First-principles data

crystal & space group & system & theory & E_vac − E_F [eV] \\
\hline
V2GaC & P63/mmc & (10-10) surface, 7.5 Å film & r2SCAN+SOC & 4.2 \\